Calculated properties

crystal; symmetry; method; result
KNiVO4·H2O; Pmn21; HSE06 hybrid DFT; computed bandgap 4.62 eV
MnSn2F6; C2/c; r2SCAN+U; "hole effective mass along b 0.94 mₑ; mh* (2° from c) 2.1 mₑ; hole effective mass mh* at 2° from the (100) normal 9.4 mₑ"